| compound | space group | system | functional | remark | result |
|---|---|---|---|---|---|
| KSeO₂F | No. 11 | uniaxial strain ε = +0.8% along [100] | MACE-MPA-0 (machine-learned potential) | - | volume 20.8 Å³/atom |
| ordered Mg₀.₅Zn₀.₅SiAs₂ | No. 7 | - | DFT-r2SCAN | - | computed band gap 1.48 eV |
| ZrTa₂Ga₄ | No. 139 | - | SCAN+rVV10 | - | formation energy -0.48 eV/atom |
| Bi₄O₇ | No. 2 | +1.5% isotropic strain within the (100) plane | DFT-r2SCAN | - | static dielectric constant 37.6 |
| BaPb2S3 | P-3m1 | - | DFT-PBEsol | without LO-TO splitting | highest zone-center phonon frequency 239 cm-1 |
| ordered Mg₀.₁₂₅Cd₀.₈₇₅Te | No. 156 | - | DFT-r2SCAN | - | volume 35.1 Å³/atom |
| Sr2BeN2 | I4/mmm | - | DFT-PBEsol | - | computed band gap 0.86 eV |
| Ti₆PdSn | No. 200 | - | DFT-r2SCAN | - | density of states within about 0.2 eV of the Fermi level 1.044 states/eV per atom |
| chalcopyrite BeGeAs₂ | - | - | PET-OMAD-S (machine-learned potential) | - | elastic constant C44 59.67 GPa; Poisson's ratio (Hill average) 0.225; longitudinal speed of sound in a polycrystal 5.190 km/s; transverse speed of sound in a polycrystal 3.092 km/s; elastic Debye temperature 377.9 K |
| Hf₂CS | No. 160 | - | r2SCAN+SOC | - | formation energy -1.51 eV/atom |
| tetragonal PbTiO3 | P4mm | - | DFT-r2SCAN | - | computed band gap 2.12 eV |
| geikielite (MgTiO₃) | No. 148 | uniaxial strain ε = -1.5% along [0001] | MS1 | - | energy relative to the unstrained cell 1.648 meV/atom; uniaxial stress, positive in tension -3.700 GPa |